DFT results

* MnFeW₂P₄ (space group No. 164), (1+1) SL: DFT-PBEsol density of states within about 0.4 eV of the Fermi level 0.610 states/eV per atom, spin polarisation near the Fermi level -5.92 %, largest spin moment on one atom 1.648 μB
* Sc₂InS (space group No. 194): DFT-r2SCAN lattice constant a 3.581 Å, lattice constant c 15.14 Å, density 4.677 g/cm³, mean distance to the nearest neighbour 2.683 Å, mean distance from In to its 6 nearest neighbours 3.090 Å
* Cu₄Ge₂TeSSe₄ (space group No. 8), (1+1) SL: PET-OMat-S (machine-learned potential) volume 22.5 Å³/atom
* V₆RhGa (space group No. 200): DFT-r2SCAN calculated band gap 0.00 eV